{"compound": "cubic Si(110) with a cubic AgI(110) overlayer", "method": "r2SCAN+rVV10", "work per unit area to separate the interface into two free surfaces [J/m^2]": 1.07, "shortest nearest-neighbour distance across the interface [Å]": 2.39, "interface dipole [eV]": 0.566}
{"compound": "orthorhombic Rh2HfSi", "space_group": "Cmcm, no. 63", "system": "partner: MgO(001), face: (0 2 1)", "method": "r2SCAN+rVV10", "r2SCAN+rVV10 work of adhesion to MgO(001) [J/m^2]": 1.32, "W_ad/W_coh with MgO(001) (r²SCAN+rVV10)": 0.26, "excess energy per unit area of the interface with MgO(001) (r²SCAN with rVV10 nonlocal correlation) [J/m^2]": 2.44}
{"compound": "Pm-3m ScAl3(110) on P-4m2 AlInAs2(112) [zincblende (110)]", "method": "r2SCAN+rVV10 with HSE06 band edges", "remark": "this method failed a lab check: a barrier's change between two metals on one substrate", "Schottky barrier height for electrons [eV]": 0.784, "Schottky barrier height for holes [eV]": 0.614}
{"compound": "amorphous SiO2–HfO2 dielectric stack incorporating a layer of Y–Li–O with cation fractions of 75% Y and 25% Li", "method": "r2SCAN", "remark": "a learned potential made the glass", "threshold voltage shift ΔV_th [V]": -0.529, "extra thickness [Å]": 2.15, "energy per cation with respect to the bulk crystalline oxide [eV]": -0.243}